First-principles data

1. tetragonal CrGeSbO6 (P4_2nm): r²SCAN+U ΔEf -1.97 eV per atom
2. tetragonal AgZn2InS4 (I-4): BSE on r²SCAN X-ray linear dichroism (XLD) at the sulfur K edge 0.02 Mb, BSE depth of the lowest-energy S K-edge XAS peak below the CBM -2.3 eV
3. rhombohedral Ho6WO12 (R-3): r2SCAN κL along the highest-κ direction at room temperature (r2SCAN, BTE) 5.10 W/(m·K)
4. distorted infinite-layer CaFeO2: Boltzmann equation in r²SCAN+U (remark: without scattering by spins) lattice thermal conductivity anisotropy κ_max/κ_min at room temperature (r2SCAN+U) 1.61, lattice thermal conductivity κl along the lowest-conductivity direction, calculated with r²SCAN+U at room temperature 6.17 W/(m·K), average lattice thermal conductivity at room temperature from the Boltzmann transport equation with r2SCAN+U 8.68 W/(m·K)
5. trigonal ScHf3N (P3m1): r²SCAN with spin-orbit coupling Fermi-surface-averaged spin splitting in r²SCAN 56 meV
6. CaNi7O12 (Im-3): r2SCAN crystal density 5.93 g/cm3, formation energy with respect to competing phases 42 meV/atom, atomization energy per atom 4.69 eV per atom, density of states at the Fermi level 0.13 per eV per atom
7. ErZnAsO (P4/nmm): HSE06 highest principal lattice thermal conductivity at room temperature from the Peierls–Boltzmann equation with the HSE06 hybrid functional 6.96 W/(m·K)
8. SrHgCl4 (I41/a), (103) surface: r2SCAN surface formation energy 0.25 J/m^2
9. monoclinic Ca2CrNbO6 (P2_1/c): r²SCAN+U ΔEf -3.13 eV per atom
10. trigonal Sr6CuAg (P-31c): r2SCAN room-temperature resistivity 64.2 μΩ·cm
11. orthorhombic Cd4Ge2O7(O3) (Imm2): r2SCAN bulk modulus K 66 GPa
12. MgCd4S5 (I-4): PBEsol, with the gap widened to HSE06's high-frequency dielectric constant with the band gap corrected to the HSE06 value 4.9, static permittivity εs (HSE06-corrected band gap) 8.2